Simulation summary

Calculations on Cu3Pt2 (Pm) with vdW-DF-cx yield a DOS within ~0.4 eV of E_F of 0.559 states/eV per atom.
With r²SCAN, we obtain for a neutral vacancy on the hafnium sublattice (V_Hf) in CrTi3HfC5 (R3m) (cell size N_atoms = 40) (remark: doubtful: the cells may be in different spin or electronic states, so their differences needn't come from the stated change) a DOS within ~0.4 eV of E_F of 0.324 states/eV per atom, a DOS spin polarization near E_F of 25.85 %, a net spin magnetic moment per cell of 6.205 μB and a maximum atom-resolved spin moment of 1.839 μB.
Calculations on CoZrC (P-62m) with GGA-PBEsol yield a DOS within ~0.4 eV of E_F of 0.598 states/eV per atom, a DOS spin polarization near E_F of 7.31 % and a maximum atom-resolved spin moment of 0.594 μB.
With HSEsol, we obtain for neutral platinum on the nickel site (Pt_Ni) (site 5 of 6) in Ni6Pt5 (P1) (cell size N_atoms = 33) a DOS within ~0.4 eV of E_F of 0.322 states/eV per atom, a DOS spin polarization near E_F of -29.91 %, a net spin magnetic moment per cell of 22.78 μB and a maximum atom-resolved spin moment of 1.234 μB.